Calculations on ZnAu2O4 [Fddd] with HSE06 yield a calculated energy band gap of 2.52 eV.
With r2SCAN+rVV10, we obtain for Na2Hf6P3Te6 [P-31m] a B0 of 51 GPa.
Calculations on the (10-14) face of RbTiO(OH)3 [R-3] with r2SCAN yield a surface energy per unit area of 0.26 J/m².
With QSGW, we obtain for In3SbAs2 [Cmc21] an Eg^dir (QSGW) of 0.48 eV.
With r2SCAN, we obtain for LaGe3 [Cmcm] a total magnetic moment per atom of 0.00 μB/atom.
With HSE06, we obtain for Ba2SrCa2Si2N6 [C2/c] a calculated energy band gap of 2.66 eV.
Calculations on the (130) face of ScNi3 [Cmcm] with r2SCAN yield a surface energy per unit area of 2.07 J/m².
Calculations on AlSbO3 [R-3] with r2SCAN+rVV10 yield a ΔEf of -2.41 eV atom⁻¹.
Calculations on Ta2W2As [I4/mmm] with r2SCAN yield a density of 16.20 g/cm^3, a decomposition energy (negative if stable) of 317 meV atom⁻¹, a cohesive energy per atom of 6.95 eV atom⁻¹ and a DOS at EF of 0.76 per eV per atom.
With r2SCAN, we obtain for the (0001) surface of Ga5Rh3GeO14 [R3] (remark: may be polar) a surface energy per unit area of 1.24 J/m².
With r2SCAN, we obtain for the (10-10) face of Sr3Ca3Sc2Ir2O12 [R32] a surface energy per unit area of 1.42 J/m².
Calculations on TaW2C3 [P63/mmc] with r2SCAN yield a density of 15.27 g/cm^3, a decomposition energy (negative if stable) of 107 meV atom⁻¹, a cohesive energy per atom of 8.03 eV atom⁻¹ and a DOS at EF of 0.31 per eV per atom.